According to DFT-PBEsol, Ca₃Al₂In₄ [C2/m] (remark: without LO-TO splitting) has a top optical phonon of 264 cm⁻¹.

At the SevenNet-l3i5 (machine-learned potential) level, CdSc2Zr [P4/mmm] (remark: without LO-TO splitting) shows a top optical phonon of 162 cm⁻¹.